Computed values

F-terminated m-ZrO₂(1̄11) (18.0 F nm⁻²), reaction Zr(acnac)2* + 2 F* → Zr vacancy + ZrF2(acnac)2(g) (acnac = 4-iminopent-2-en-2-olate) at a top Zr atom (originally bonded to 6 F; already out on the surface, 6.4 Å from its lattice site), 1.33 nm² supercell with the surface rebuilt | HSE06-D3(BJ)//r2SCAN+rVV10 (remark: not checked against measurements; includes a rearrangement of the surface; the surface has many rebuilt forms, and lower ones may exist; the surface is metastable, as it has a lower form) | desorption energy of the etching product: 4.05 eV